Simulation summary

r2SCAN, from the optical spectrum run on cubic VRuIr₆ [P4₃32] finished: Drude plasma energy ħω_p = 4.27 eV